Calculated properties

## amorphous SiO₂ bearing 4.1 fluorine atoms per square nanometer, surface O atom (bonded to Si, and to Mo of the adsorbate; 0.1 Å above the adsorbate-free surface's top heavy atom) beside reacted MoOCl4 (split into Cl3MoO (on O) and Cl (on Si)), 0.69 nm⁻² coverage
r²SCAN ΔSCF on r²SCAN+rVV10 geometries results
remark: its lab check passed, but had no case like this; one small patch, and a learned potential made the glass; the surface is metastable, as it has a lower form; other products may be lower
O 1s BE (vs. E_vac of the adsorbate-free surface, one-point calibration to experiment): 538.02 eV
O 1s BE shift from the substrate signal: -0.78 eV
O 1s initial-state shift vs. the substrate line: 0.29 eV
O 1s XPS shift due to final-state effects, measured from the substrate's own peak: -1.07 eV

## InGaZnO₄ in a low-density amorphous state at 5.53 g/cm³, O atom (bonded to 2 In and 2 Ga at 1.87 to 2.34 Å), pristine, quenched model 2
HSE06 on r²SCAN geometries results
remark: such values missed their lab check; a learned potential made the glass
¹⁷O quadrupole coupling constant (C_Q): 3.09 MHz

## Zn_Ga defect in a free-standing GaS monolayer
r²SCAN+rVV10 results
remark: a lower bound, as the guest's own compounds aren't counted; not checked against measurements
neutral defect formation energy under Ga-rich conditions, with μ_Zn referenced to hcp Zn: 1.01 eV
neutral defect formation energy under S-rich conditions, with μ_Zn referenced to hcp Zn: -0.45 eV

## gas-phase reaction In(OiPr)3 + H2S → In(OiPr)2(SH) + iPrOH
CCSD(T)//PBE0-D3(BJ) results
remark: not checked against measurements; the reactants first form a complex; the barrier from the reactants' complex may be much higher
one-step activation enthalpy at 298 K relative to the separated reactants: -39.6 kJ mol⁻¹

## gaseous Rh(CO), name: carbonylrhodium
ωB97M-V without VV10//ωB97X-D3(BJ) results
remark: not checked against measurements
electronic contribution to the mean static polarizability: 7.67 Å³

## Cl impurity at the fcc Cu Σ9[1-10](111)/(-1-15) asymmetric tilt grain boundary, one solute per 1.00 nm² of boundary area
r²SCAN results
remark: not checked against measurements
E(solute at its as-cleaved free-surface site) − E(solute on a substitutional site in bulk Cu): -3.14 eV

## gaseous AsH2Et, name: ethylarsine
binary-encounter-Bethe (BEB) theory on Hartree-Fock orbitals with an ωB97M-V threshold results
remark: not checked against measurements
kiz (Maxwellian, Te = 2 eV): 3.2e-16 m³/s
kiz (Maxwellian, Te = 3 eV): 2.5e-15 m³/s
kiz (Maxwellian, Te = 5 eV): 1.5e-14 m³/s
kiz (Maxwellian, Te = 10 eV): 7.6e-14 m³/s

## wurtzite GaN with substitutional Be on 6.25% of cations, charge-compensated by N vacancies on 2.08% of the N sublattice, zero stress, one Ga₄₅Be₃N₄₇ SQS supercell, best unconstrained minimum-energy path found for switching 48 f.u.
r²SCAN results
remark: not checked against measurements
energy barrier for polarization reversal: 106.9 meV per formula unit

## α-Al₂O₃, titanium interstitial
DD-RSH-CAM results
remark: a lower state may be missing; the guest may have taken a host atom's site; less sure for a partly filled d or f shell; the host's gap may be too wide; this method missed its lab check
(4+/3+) level relative to the valence band maximum: 3.68 eV
(4+/3+) level's depth below the conduction band minimum: 6.30 eV
(3+/2+) level relative to the valence band maximum: 6.54 eV
(3+/2+) level's depth below the conduction band minimum: 3.44 eV

## V_O in amorphous In-Ga-Zn-O (In:Ga:Zn = 5:1:3 at. ratio), sample mean, EF at the conduction-band edge, referenced to ½O₂
HSE06 results
remark: a learned potential made the glass; not checked against measurements
formation plus migration energy for long-range diffusion, from the lowest-energy site, charge state +2: 2.84 eV

## Rh in Fm-3m, freestanding (111) thin film (t = 1.32 nm), 6-atomic-layer film with current flowing along [1-21] at 300 K
PBEsol + non-self-consistent spin-orbit coupling on rescaled r²SCAN geometries results
remark: not checked against measurements; functionals differ widely on its moments
Sharvin conductance per unit width with EF shifted by -0.2 eV: 33.4 G₀/nm
Sharvin conductance per unit width with EF shifted by -0.1 eV: 33.0 G₀/nm
Sharvin conductance per unit width with EF shifted by +0.1 eV: 29.7 G₀/nm
Sharvin conductance per unit width with EF shifted by +0.2 eV: 29.0 G₀/nm

## AlN, nitrogen-on-aluminum antisite, charge -1, spin 1/2, about Cs symmetry, nucleus: N with 4 Al at 1.80 to 2.22 Å, 2.7 Å from the atom with the most spin
r²SCAN on HSE06 geometries results
remark: in a test radical the isotropic part was over 25% off the all-electron value
¹⁴N isotropic hyperfine coupling constant: 3.37 MHz
axial part b of the ¹⁴N hyperfine interaction (A∥ = a_iso + 2b): 1.77 MHz